Calculated properties

| compound | space group | case | functional | remark | result |
|---|---|---|---|---|---|
| amorphous In-Ga-Zn-O (In:Ga:Zn = 1:3:2) | - | Ga atom (bonded to 4 O at 1.82 to 1.89 Å), undefected host, quenched structure no. 5 | r2SCAN with semicore states | such values missed their lab check; a learned potential made the glass | C_Q(⁷¹Ga) -14.6 MHz |
| m-zirconia | - | F_O–V_O complex, charge 0, spin 1/2, on the O site with 4 Zr at a mean 2.21 Å and the O site with 3 Zr at a mean 2.09 Å, about C1 symmetry, nucleus: F with 3 Zr at 2.14 to 2.27 Å, part of the defect, 2.23 Å from the atom with the most spin | DD-PBE0 on HSE06 geometries | - | Fermi contact hyperfine constant for ¹⁹F 14.7 MHz; axial component b of the fluorine-19 hyperfine interaction (A∥ = a_iso + 2b) 19.6 MHz; atomic spin population (Voronoi partitioning) 0.042 electrons |
| gaseous MoCp⁻ | - | anion of: (cyclopentadienyl)molybdenum | ωB97M-V//ωB97X-D3(BJ) | - | 2S+1 (ground state) 7 |
| alpha-cristobalite SiO2 (101) surface, single silanol coverage 4.9 /nm² | - | reaction O-SiH2I* + H2O → O-SiH2(OH)* + HI (co-reactant's ligand exchange; following O-H* + SiH2I2 → O-SiH2I* + HI; the grafted Si is bonded to one O of the surface), 1.63 nm² slab cell | rev-vdW-DF2//r2SCAN+rVV10 | not checked against measurements | energy of adsorption before reaction, with negative values for bound states -0.69 eV; net reaction energy including product desorption, from separated reactants to separated products -0.45 eV; reaction energy excluding product desorption (separated reactants to adsorbed products) -0.70 eV; E_des of the gaseous product 0.26 eV |
| clean Ir(111) | - | intact adsorbed iPrOH, coverage 0.98 × 10¹⁴ cm⁻² | r2SCAN on r2SCAN+rVV10 geometries | - | work function after adsorption 4.50 eV |
| amorphous HfO2 film surface with an areal OH density of 6.7/nm² | - | reaction aniline → aniline* (which only swaps a proton with the surface), lateral cell area: 1.19 nm² | HSE06-D3(BJ)//r2SCAN+rVV10 | r2SCAN+rVV10 missed its lab check on barriers; one patch of a glass that a learned potential made; the saddle may be that of another motion; the step only swaps a proton, and leaves the molecule whole | surface reaction barrier starting from the adsorbed state 1.15 eV; E_TS − E(separated reactants) -0.38 eV |
| formation of the ReO2Cl⁺/O⁻ ion pair in electron collisions with free ReO3Cl molecules | - | - | B2GP-PLYP-D3(BJ)//ωB97X-D3(BJ) | not checked against measurements | minimum energy thermochemically required for the reaction at 0 K 14.50 eV |
| Br atom transfer from adsorbed SiBr3I to the Si-terminated Mo3Si(110) surface, leaving SiBr2I* | - | - | r2SCAN+rVV10//rev-vdW-DF2 | the same calculation in rev-vdW-DF2 missed its lab check; DFT didn't follow the whole path | activation energy from the adsorbed reactant 0.09 eV; energy of the activated complex relative to the reactant in the gas phase -0.79 eV |
| wurtzite beryllium oxide | P6_3mc, #186 | B_Be, +1 charge state, 1 × 10²⁰ defects per cm³, excluding scattering by free carriers, isotropic average | r2SCAN + T-matrix and Boltzmann transport | this method missed its lab check on dopants that give free carriers | lattice thermal conductivity at 300 K with defect scattering from the mass difference only 350 W/m-K |
| clean Ru(0001) | - | trichloro(propyl)silane adsorbed, 1.01 nm² periodic slab, gas held at 10 Pa | transition-state theory on r2SCAN+rVV10 | - | common logarithm of the fraction of sites occupied by the intact molecule at equilibrium at 250 °C, disregarding reactions -3.4 |
| gas-phase DI channel e⁻ + AlH(OH)2 → 2e⁻ + Al(OH)2⁺ + H | - | - | CCSD(T)//ωB97X-D3(BJ) | not checked against measurements; a structure keeps a stray imaginary mode | minimum energy thermochemically required for the reaction at 0 K 10.92 eV |
| isolated slab with 8 metal-atom layers built from bulk non-polar Pbcn Hf0.5Zr0.5O2 in the (100) orientation | - | bare slab with cations ordered in alternating Hf and Zr planes, Miller indices for a 4.9 × 5.7 × 5.2 Å cell | r2SCAN on r2SCAN+rVV10 geometries | not checked against measurements | surface energy σ (mean of both faces) 2.03 J m⁻²; E_rel (reference: bulk monoclinic P21/c) 577.9 meV per cation; energy of the parent bulk crystal relative to the bulk monoclinic (P21/c) phase 107.4 meV per cation; abs(E_vac(top face) − E_vac(bottom face)) 0.00 eV |
| SiBrCl_ads → SiBr_ads + Cl_ads on silicon-terminated tetragonal WSi2(112) | - | - | harmonic transition-state theory on optB88-vdW//rev-vdW-DF2 | the same calculation in rev-vdW-DF2 missed its lab check on barriers | log10 of the forward rate coefficient in s⁻¹ at 200 °C 9.1; log10 of the forward rate coefficient in s⁻¹ at 300 °C 9.7; log10 of the forward rate coefficient in s⁻¹ at 400 °C 10.1; log10 of the reverse reaction rate per site in s⁻¹ at unit coverages and 300 °C 7.3 |
| amorphous InGaZnO4 | - | O atom (bonded to 2 In and 1 Ga; 2.88 Å from the defect) at an O vacancy (charge 0; the missing O was bonded to 3 In; nearest metals In at 1.7 Å, In at 1.8 Å, In at 2.1 Å, Zn at 3.1 Å and In at 3.2 Å) | LAK on r2SCAN geometries | such values missed their lab check; a learned potential made the glass | electric quadrupole coupling constant C_Q of the O-17 nucleus 5.26 MHz |
| bare C54-TiSi2(001) | - | N atom (bonded to 2 H and C, and to Ti of the surface) of intact adsorbed aniline, coverage 0.64 per nm² | r2SCAN ΔSCF on r2SCAN+rVV10 geometries | its lab check passed, but had no case like this; the thin slab distorts; the surface is metastable, as it has a lower form; a bond of the surface opens | Fermi-referenced N 1s XPS binding energy calibrated to a single measured peak 400.97 eV |
| the aqueous equilibrium [B(OH)3] + C6H8O7 ⇌ [B(C6H6O7)(OH)(H2O)] + H2O | - | ligand, in any protonation state: citrate | ωB97M-V/SMD//B3LYP-D4 with 12 explicit outer waters plus a DLPNO-CCSD(T) correction found without them | not checked against measurements, and ωB97M-V/SMD's mean absolute error on binding constants is 1.8 log units | log K_eq at 25 °C 0.4 |
| amorphous In-Zn oxide (In:Zn = 5:1) | - | In atom (bonded to 6 O; 2.85 Å from the defect) at interstitial H (charge +1; as a hydroxyl; nearest metals In at 2.5 Å, In at 2.7 Å, In at 2.8 Å, In at 2.8 Å and In at 2.9 Å) | LAK on r2SCAN geometries | such values missed their lab check, which had only other elements; a learned potential made the glass | C_Q (e²qQ/h) of ¹¹⁵In -218 MHz |
| Sc3P (scandium phosphide) | Pnma, #62 | relaxed using the r2SCAN functional, c the shortest axis and b the longest | LAK + Boltzmann transport with a constant relaxation time | the same calculation in r2SCAN missed its lab check on Hall coefficients for a constant mean free path; the mean Hall coefficient's sign depends on the scattering that is assumed | low-field Hall coefficient R_0 for H ∥ a at T = 295 K 10.3 ×10⁻¹⁰ m³/C; ordinary R_H at 295 K (H ∥ b, low-field limit, negative if electron-like) -7.36 ×10⁻¹⁰ m³/C; 295 K low-field ordinary Hall coefficient (B along c, electrons negative, holes positive) 34.7 ×10⁻¹⁰ m³/C; direction-averaged ordinary low-field Hall coefficient R_H at 295 K (negative for electrons) 12.6 ×10⁻¹⁰ m³/C |
| Cp adsorbed on Al/Ni-terminated NiAl(110) precovered with 2.1 I per nm² | - | simulation cell of 0.94 nm² in the surface plane | rev-vdW-DF2 | - | shortest adsorbate-to-substrate C–Ni bond distance 2.15 angstrom; shortest adsorbate-to-substrate C–Al bond distance 2.14 angstrom; maximum C-C bond length within the adsorbate 1.48 angstrom |
| gas-phase dissociative electron attachment e⁻ + HfCl2(NMe2)2 → HfCl2(NMe2)⁻ + NMe2 | - | - | B2GP-PLYP-D3(BJ)//ωB97X-D3(BJ) | not checked against measurements | minimum energy thermochemically required for the reaction at 0 K 3.41 eV |
| gaseous CF3CH=CHF | - | name: (E)-1,3,3,3-tetrafluoropropene | B2GP-PLYP-D3(BJ)//ωB97X-D3(BJ) | the ion is at best metastable | adiabatic electron affinity (EA_a) -0.39 eV |
| AlMe2Cl adsorbed on bare Ge(100), with buckled dimers (p(2×2)) | - | coverage 0.78 per nm², intact | RPBE-D3//r2SCAN+rVV10 | the same calculation in r2SCAN+rVV10 missed its lab check; at best metastable, as a reacted form is lower in r2SCAN+rVV10 | binding energy relative to ½ (Me2AlCl)2 in the gas phase (negative = more stable than the free molecule) -0.62 eV |
| amorphous Ta2O5 film surface with an areal OH density of 4.7/nm² | - | reaction MoCl5 → MoCl4* + Cl* at a full inhibitor layer of ethanol (bound by EtOH + OH* → C2H5O* + H2O; 4.7 per nm²), less one molecule per cell,, lateral cell area: 1.27 nm² | optB88-vdW//r2SCAN+rVV10 | not checked against measurements; from a constrained structure, not a true saddle; one patch of a glass that a learned potential made; the slab has a lower form | E_TS − E(separated reactants) -0.07 eV; surface reaction barrier starting from the adsorbed state 1.14 eV |
| gaseous ZnMe(tBu) | - | - | PBE0-D3(BJ) | - | total dipole moment 0.16 D; E_HOMO -6.39 eV; theoretical ΔE_HOMO-LUMO 6.04 eV; zero-point vibrational energy 407.9 kJ/mol; standard molar entropy at 298 K 390 J/(mol K); harmonic vibrational frequency of the most intense IR band 2984 cm⁻¹ |